Computed values

| compound | symmetry | theory | remark | heat of formation [eV per atom] | experiment |
|---|---|---|---|---|---|
| AlCuCo2 | Fm-3m | RPA@PBEsol | doubtful: it includes the strain energy of another functional's geometry | -0.08 | - |
| ordered In0.4Ga0.2Al0.4As | I-4m2 | SevenNet-l3i5 (machine-learned potential) | - | -0.35 | - |
| Ba2HfTaO6 | Fm-3m | r²SCAN+rVV10 | - | -3.52 | - |
| CuNiLaSi | P6_3mc | DFT (PBEsol) | - | -0.54 | - |
| GaV4AgC2 | P-6m2 | r²SCAN+SOC | - | -0.46 | - |
| ZnCa3O4 | Pm | r²SCAN+D3(BJ)-ATM | - | -2.72 | - |
| Y2Ga | I4/mmm | hybrid DFT (HSE06) | - | -0.45 | - |
| calcium dioxide | Cmcm | RPA@r²SCAN | - | -2.14 | CaO2 (CaC2 type, I4/mmm): formation enthalpy = -157.5 kcal/mol (298 K) |
| B2CSe | I-42d | DFT-LDA | - | 0.04 | - |
| Zn3CaSe3Te | R3m | vdW-DF3-opt2 | - | -0.81 | - |
| strontium dioxide | P4_2/mnm | hybrid DFT (HSE06) | - | -1.85 | SrO2 (I4/mmm): formation enthalpy = -641.42 kJ/mol (298 K) |
| Ti2GeN | P6_3/mmc | DFT (r2SCAN) | - | -1.30 | - |
| Sc2Ba2O5 | P4/mmm | SevenNet-l3i5 (machine-learned potential) | - | -3.11 | - |
| VCu2LiSe4 | P-42m | r²SCAN+SOC | - | -0.76 | - |
| Sc2LuS4 | C2/m | DFT (r2SCAN) | - | -2.28 | - |
| WLuF6 | Fm-3m | DFT (r2SCAN) | - | -3.00 | - |
| Pt2YSr | Amm2 | BLYP | - | -1.22 | - |
| VWAgPt | Pmmm | DFT (r2SCAN) | - | 0.18 | - |
| GaPd2Mg | P4/mmm | TM | doubtful: it relaxed to a cell whose proportions differ from the given one's by over 8% | -0.69 | - |
| CaRh3SiGe | P-6m2 | DFT (r2SCAN) | - | -0.86 | - |
| Cs3Ta2BiO9 | P-3m1 | vdW-DF-C09 | doubtful: it includes the strain energy of another functional's geometry | -2.27 | - |
| BaSWO6 | P3 | DFT (r2SCAN) | - | -2.22 | - |
| AuBa | R-3m | DFT-LDA | - | -0.59 | - |
| Al6PdCuSr2 | Amm2 | r²SCAN+SOC | - | -0.44 | - |
| Y2SSeH2 | P-3m1 | DFT (PBEsol) | - | -1.57 | - |
| HgLiNaSiSe4 | I-4 | hybrid DFT (HSE06) | - | -0.79 | - |
| SnGe2SiO8 | Immm | SevenNet-l3i5 (machine-learned potential) | - | -1.79 | - |
| AlAgGeSe4 | I-4 | vdW-DF-cx | doubtful: it includes the strain energy of another functional's geometry | -0.42 | - |
| Ga5InAs6 | Pmm2 | PET-OMat-S (machine-learned potential) | - | -0.31 | - |
| SnGaIr2Sr2 | P4mm | DFT-LDA | doubtful: it includes the strain energy of another functional's geometry | -0.48 | - |
| ordered Ga0.75Al0.25Sb | P3m1 | PET-OMAD-S (machine-learned potential) | - | -0.12 | - |
| InZn2PN4 | Pmn2_1 | r²SCAN+D4 | doubtful: it includes the strain energy of another functional's geometry | -0.52 | - |